GaN, (101̄0) facet, top layer GaN, then GaN, from the bulk band edges by HSE -> ionization energy 6.4 eV [experimental value: GaN (P63mc): ionisation energy = 7.5 eV (p-type; sum of electron affinity and band gap)]
LaTiSbO₆ [P312], (21̄1̄2) facet, top layer O, then 2 O, from the bulk band edges by r²SCAN -> ionization energy 7.6 eV
AgSnF₅ [C2/c], (100) facet, top layer F, then F and AgSnF, from the bulk band edges by r²SCAN -> ionization energy 7.8 eV
Bi2O2Se [C2/c], (100) surface, ending in Bi over O, from the bulk band edges by r2SCAN+rVV10 -> ionization energy 4.5 eV [experimental value: Bi2O2Se (I4/mmm): ionisation energy = 5.1 eV (n-type, valence band level)]
AlCrF₆ [R3̄], (011̄2) facet, top layer F, then 2 F, from the bulk band edges by HSE -> ionization energy 11.1 eV
ordered Mg₀.₅Cd₀.₅Te [Pmn2₁], (010) facet, top layer MgTe, then MgTe, from the bulk band edges by HSE -> ionization energy 6.1 eV
CdIn₂GeAs₄ [I4̄2m], (101) facet, top layer half a layer of Cd, then As, from the bulk band edges by r2SCAN+rVV10 -> ionization energy 4.8 eV
Mn₃(AsO₄)₂ [P2₁/c], (104̄) facet, top layer half a layer of O, then half a layer of O and O, from the bulk band edges by HSE -> ionization energy 7.4 eV